Calculations on a dangling bond of Si3≡Si• type near the Si(001)/SiO2 interface (model 3) (0.8 Å into the Si from interface 2, total charge 0, reaction: Si• + HCl → Si-Cl + H) with LC-ωPBE + transition-state theory with a kT/h prefactor (remark: one path at one site in one model; the released atom ends up bonded, not free; may include a change elsewhere in the stack; not checked against measurements) yield a log10 of the zero-point-corrected reverse rate per second (at 125 °C) of 0.2 and a log10 of the zero-point-corrected reverse rate per second (at 400 °C) of 5.6.
With r²SCAN+rVV10 + transition-state theory with a kT/h prefactor, we obtain for an As dangling bond (back-bonds to one As, one Ga and one In) near Al2O3 on In0.5Ga0.5As(001) with an As-terminated surface (1.4 Å into the In0.5Ga0.5As from interface 2, the lower As-terminated (001) face of In0.5Ga0.5As against Al2O3, total charge 0, reaction: As-H + H2O → As-OH + H2) (remark: one path at one site in one model; an end point may not be fully relaxed; may include a change elsewhere in the stack; more than one step, with one saddle converged; not checked against measurements) a log10 of the zero-point-corrected reverse rate per second (at 125 °C) of 7.2 and a log10 of the zero-point-corrected reverse rate per second (at 400 °C) of 9.7.
Calculations on a Si dangling bond (backed by two O and one Si) near the interface of SiO2 on Si0.75Ge0.25(110) strained to Si (1.4 Å into the amorphous SiO2 from interface 1, total charge 0, reaction: Si• + H2S → Si-SH + H) with r²SCAN + transition-state theory with a kT/h prefactor (remark: one path at one site in one model; the bonds that change differ from those named; the released atom ends up bonded, not free; may include a change elsewhere in the stack; not checked against measurements) yield a log10 of the zero-point-corrected reverse rate per second (at 125 °C) of -5.4 and a log10 of the zero-point-corrected reverse rate per second (at 400 °C) of 2.3.
With HISS + transition-state theory with a kT/h prefactor, we obtain for a Si DB backed by three O atoms near the Si0.5Ge0.5(001)/SiO2 interface, Si0.5Ge0.5 strained to Si (3.6 Å into the amorphous SiO2 from interface 2, total charge 0, reaction: Si• + NH3 → Si-NH2 + H) (remark: one path at one site in one model; the bonds that change differ from those named; an end point may not be fully relaxed; more than one step, with one saddle converged; the products have a lower arrangement; not checked against measurements) a log10 of the zero-point-corrected reverse rate per second (at 125 °C) of 7.9 and a log10 of the zero-point-corrected reverse rate per second (at 400 °C) of 10.2.